* Sn5SSe4 (I4/mmm), (100) surface, 6.3 Å film: r²SCAN computed band-gap energy 0.00 eV
* SrLa2SnO6 (P21/c): PBEsol VRH shear modulus G 45.86 GPa, modulus of elasticity (Hill average) 118.8 GPa, Poisson's ratio (Hill) 0.296, longitudinal wave speed c$_{L}$ in a polycrystal 5.032 km s⁻¹, v$_{t}$ (polycrystal) 2.711 km s⁻¹